| Compound | Symmetry | Case | Functional | Remark | Result |
|---|---|---|---|---|---|
| silicon | - | Au_Si–Hᵢ complex, charge 0, spin 1, about Cs symmetry, nucleus: Si with 4 Si at 2.35 to 2.36 Å, 3.77 Å from the atom with the most spin, mean of 2 alike | hybrid DFT (HSE06) | the ground state is unsure | spin density integrated over the atom's Voronoi cell 0.039 electrons; PAW-sphere s spin population of the atom 0.002 electrons; p contribution to the site's PAW-sphere spin magnetisation 0.013 electrons; d-projected spin magnetization within the atom's PAW sphere 0.002 electrons |
| 3C-SiC | F-43m | O on C's site, 3C polytype, charge +1, spin 1/2, about Td symmetry, nucleus: C with 4 Si at 1.89 Å, 5.53 Å from the atom with the most spin, mean of 8 alike | r2SCAN on HSE06 geometries | the cell is far too small for this state | spin density integrated over the atom's Voronoi cell 0.002 electrons |
| beta-silicon nitride | - | Oᵢ, charge -1, spin 1/2, about Cs symmetry, nucleus: Si with 4 N at 1.74 Å, 3.06 Å from the atom with the most spin | DD-PBE0 on HSE06 geometries | this charge is never the stable one | spin density integrated over the atom's Voronoi cell -0.001 electrons |
| baddeleyite-type hafnia | - | P_O, charge 0, spin 1/2, on the O site with 3 Hf at a mean 2.08 Å, about C1 symmetry, nucleus: Hf with 6 O at 2.03 to 2.24 Å and 1 P at 2.75 Å, 2.75 Å from the atom with the most spin | r2SCAN on HSE06 geometries | this charge is never the stable one | spin density integrated over the atom's Voronoi cell 0.035 electrons |